First-principles data

film of Cu(001) on MgO(110) (rock salt type)
functional: r2SCAN+rVV10 with HSE06 band edges
electron barrier height: 3.08 eV

NaInSe2(10-14) [R-3m] with a Pd(110) [Fm-3m] overlayer
functional: r2SCAN+rVV10 with HSE06 band edges
remark: this method failed a lab check: a barrier's change between two metals on one substrate
electron barrier height: 0.224 eV
hole barrier height: 1.56 eV

Ba2PdF6(100) [Cmce] with an Ag(100) [Fm-3m] overlayer
functional: r2SCAN+rVV10 with HSE06 band edges
remark: this method failed a lab check: a barrier's change between two metals on one substrate
electron barrier height: 1.05 eV
hole barrier height: 2.98 eV

Ba2ZrS4(001) [I4/mmm] with a Ti5Si4(001) [P41212] overlayer
functional: r2SCAN+rVV10 with HSE06 band edges
remark: this method failed a lab check: a barrier's change between two metals on one substrate
electron barrier height: -0.491 eV
hole barrier height: 1.85 eV

Fm-3m NiSi2(110) on P4/nmm WO3(001)
functional: r2SCAN+rVV10 with HSE06 band edges
remark: this method failed a lab check: a barrier's change between two metals on one substrate
electron barrier height: -0.831 eV
hole barrier height: 2.50 eV

InGaAs2(112) [P-4m2] [zincblende (110)] with an Al(100) [Fm-3m] overlayer
functional: r2SCAN+rVV10 with HSE06 band edges
remark: this method failed a lab check: a barrier's change between two metals on one substrate
electron barrier height: -0.103 eV
hole barrier height: 0.662 eV

AgYTe2(001) [P-421m] with a Pt(111) [Fm-3m] overlayer, coincidence cell 2
functional: r2SCAN+rVV10 with HSE06 band edges
remark: this method failed a lab check: a barrier's change between two metals on one substrate
electron barrier height: 0.641 eV
hole barrier height: 0.796 eV

P6/mmm TaB2(10-12) on P63/mmc GaSe(0001)
functional: r2SCAN+rVV10 with HSE06 band edges
remark: this method failed a lab check: a barrier's change between two metals on one substrate
electron barrier height: 1.06 eV
hole barrier height: 0.734 eV

YNiBi(100) [F-43m] with an Au(100) [Fm-3m] overlayer
functional: r2SCAN+rVV10 with HSE06 band edges
remark: this method failed a lab check: a barrier's change between two metals on one substrate
electron barrier height: 0.217 eV
hole barrier height: 0.00204 eV

Rh(111) on NaTaO3(120) (orthorhombic perovskite structure)
functional: r2SCAN+rVV10 with HSE06 band edges
electron barrier height: 0.803 eV

BaMg2Sb2(10-11) [P-3m1] with a Ni5Ge3(100) [C2] overlayer
functional: r2SCAN+rVV10 with HSE06 band edges
remark: this method failed a lab check: a barrier's change between two metals on one substrate
electron barrier height: 0.594 eV
hole barrier height: 0.572 eV

Fm-3m ZrN(100) on Pca21 HfO2(100)
functional: r2SCAN+rVV10 with HSE06 band edges
remark: this method failed a lab check: a barrier's change between two metals on one substrate
electron barrier height: 1.19 eV
hole barrier height: 4.86 eV